DFT results

Formula, System, Theory, Remark, C_Q (e²qQ/h) of ⁶⁷Zn [MHz]
amorphous InGaZnO4 with a low mass density of 5.53 g cm⁻³, "Zn atom (bonded to 4 O at 1.91 to 2.03 Å), defect-free, quenched sample 3", HSE06 on r²SCAN geometries, such values missed their lab check; a learned potential made the glass, -24.0